Crystal	Symmetry	System	Theory	Remark	Result
antimony incorporated at one lattice site of the silicon plane that terminates the (112) surface of tetragonal MoSi2	-	-	rev-vdW-DF2	this method missed its lab check on pure metals	energy change on replacing one silicon atom with antimony drawn from gaseous SbH3 less 3/2 H2, the removed atom going to solid silicon -2.19 eV; segregation energy relative to the equivalent site 4.4 Å below the surface (negative if this site is favored) -2.47 eV
gas-phase reaction SiH3(NEt2) → SiH3 + NEt2	-	-	a collision-limit estimate on ωB97M(2)//PBE0-D3(BJ)	not checked against measurements	upper bound on log10(k∞/s⁻¹) at 200 °C -22.6; upper bound on log10(k∞/s⁻¹) at 300 °C -15.4; upper bound on log10(k∞/s⁻¹) at 400 °C -10.4
the reaction cyclo[C(CH2CH3)CH2CH2CH2CH2CH]* → cyclo[C(CH2CH3)CH2CH2CH2CHCH]* + H* on Ru(0001)	-	-	rev-vdW-DF2	not checked against measurements	reaction energy at infinite separation of the adsorbed species -0.64 eV
the aqueous cleavage of the Si-Si bond of Si(GeH3)2(OH)-SiH3 (a cluster model of SiGe) by F⁻	-	3 further explicit waters, etchant at 1 mol/L, associative path	ωB97M-V/SMD//B3LYP-D4	this method missed its lab check	contribution of the gas-phase electronic energy to Δ‡G at T = 25 °C -82.7 kJ/mol; solvation contribution to the Gibbs free energy of activation (implicit solvent, 25 °C) 89.1 kJ/mol; vibrational zero-point term in the activation Gibbs energy at T = 25 °C 4.5 kJ/mol; thermal enthalpy contribution to the Gibbs free energy of activation at 25 °C -1.1 kJ/mol; entropic component of the activation free energy (−TΔS, 25 °C) 57.2 kJ/mol
gas-phase dissociative ionization e⁻ + GaMe(NEt2) → GaMe⁺ + NEt2 + 2 e⁻	-	-	PBE0-D3(BJ)//ωB97X-D3(BJ)	not checked against measurements	thermodynamic threshold (T = 0 K) 9.22 eV
aqueous conversion of [Ni(CH3S)(H2O)5]⁺ (octahedral, triplet, ligand bound by 1 thiol S) to [Ni(CH3S)(H2O)4]⁺ (trigonal bipyramidal, triplet, ligand bound by 1 thiol S)	-	balanced by liquid water; ligand, in any protonation state: methanethiolate	LC-ωPBE-D3(BJ)/SMD//B3LYP-D4 with no outer waters	not checked against measurements	ΔG⦵ at 25 °C 9.6 kJ/mol
niobium trialuminide (NbAl3)	I4/mmm	one O atom captured by the Nb monovacancy, oxygen with 4 Al in its first coordination shell	r2SCAN	-	O LVM energy (lowest of 3 modes, fixed host) 40 meV; second-lowest of the three local vibrational mode energies of O (host atoms fixed) 40 meV; highest vibrational mode energy ħω of O (host atoms fixed) 40 meV
tantalum monocarbide (TaC)	Fm-3m	randomly distributed Si_Ta substitutional defects, defect-to-lattice-site ratio 5.8:100, corresponding to 12% of the tantalum positions	PBEsol	-	typical Si–Si nearest-neighbor distance 2.99 Å; typical nearest-neighbor distance from Si to Ta 3.09 Å; typical nearest-neighbor distance from Si to C 2.04 Å; typical Ta–Ta nearest-neighbor distance 3.09 Å; typical nearest-neighbor distance from Ta to C 2.19 Å; typical C–C nearest-neighbor distance 3.00 Å
gaseous Ga(NMe3)	-	name: (trimethylamine)gallium	ωB97M-V//ωB97X-D3(BJ)	-	ground state multiplicity M 2
first transition state in the aqueous cleavage of the Si-O bond of Si(OH)3-OSiH3 (a cluster model of SiO2) by HF with HCl	-	3 further explicit waters, etchant at 1 mol/L, its parts already together, associative path; at this point: Si-F forms and H transfer	B3LYP-D4/C-PCM	-	distance between the central Si and the leaving O 1.665 Å; imaginary frequency (absolute value) 155 cm⁻¹; bond-forming Si–F distance 2.082 Å; angle θ between the incipient bond and the bond to the leaving group (LG) 179 °
the gas-phase reaction Co(nacnac)3 → Co(nacnac)2 + nacnac	-	nacnac: N,N'-dimethyl-2,4-pentanediiminato	ωB97M(2)//PBE0-D3(BJ)	not checked against measurements; the functionals disagree widely; far from the other functionals	BDE_298 230.4 kJ/mol
ligand-exchange pathway from SiHCl3 + Al(CH3)3 to SiHCl2CH3 + Al(CH3)2Cl in the gas phase	-	-	PW6B95-D3(BJ)//ωB97X-D3(BJ)	not checked against measurements	enthalpy of activation at 298 K (singlet pathway, from separated reactants) 51.6 kJ/mol
bare monoclinic HfO2(-111)	-	reaction AlMe3 → AlMe2* + Me* (dissociative adsorption), cell area 1.31 nm²	r²SCAN+rVV10	this method missed its lab check on barriers	activation energy from the adsorbed state 0.55 eV; relative energy of the TS (separated reactants = 0) -1.88 eV; E_a (reverse) 0.34 eV
freestanding (112)-oriented tetragonal Hf0.5Zr0.5O2 (P42/nmc) thin film with a thickness of 8 cation layers	-	orientation referred to a 3.6 Å × 3.6 Å × 5.2 Å cell, cation planes alternately Hf and Zr, 1 surface O replaced 1:1 with NH per 37 Å² on each face	LDA on r²SCAN+rVV10 geometries	not checked against measurements; it may have no barrier to the lower form; sensitive to the arrangement of H; only metastable	absolute difference in E_vac between the top and bottom surfaces 0.57 eV
gas-phase ion-pair formation e⁻ + nBuSH → CH3CH2CH2CH2S⁺ (rearranged) + H⁻ + e⁻	-	parent molecule: 1-butanethiol	B2GP-PLYP-D3(BJ)//ωB97X-D3(BJ)	not checked against measurements	thermodynamic threshold (T = 0 K) 9.23 eV
gas-phase ligand-exchange intermediate (reactants HfI4 + Al(CH3)3, products Hf(CH3)I3 + Al(CH3)2I)	-	singlet, with both the reactant and the product bonds	ωB97X-D3(BJ)	-	scissile Hf–I bond distance 2.91 Å; Hf-I MBO (bond broken on reaction) 0.64; scissile Al–C bond distance 2.01 Å; Al-C MBO (bond broken on reaction) 0.79; hafnium–carbon distance for the bond that the reaction forms 2.59 Å; Hf–C Mayer BO (bond made in the reaction) 0.40